DFT results

ZrSiCSn (Pmm2) by DFT (PBEsol) → N(E) within ~0.2 eV of E$_F$ 0.686 states/eV per atom
β-NiAl, at p = 5 GPa by DFT-LDA → N(E) within ~0.2 eV of E$_F$ 0.385 states/eV per atom, Fermi velocity averaged over the Fermi surface 7.726 10⁵ m/s
Mg$_2$ZrSiP$_4$ (I$\bar{4}$), at p = 10 GPa by DFT (PBEsol) → N(E) within ~0.2 eV of E$_F$ 0.467 states/eV per atom
Sc$_2$InBi$_3$ (P$\bar{6}$m2) by DFT (PBE) → N(E) within ~0.2 eV of E$_F$ 0.516 states/eV per atom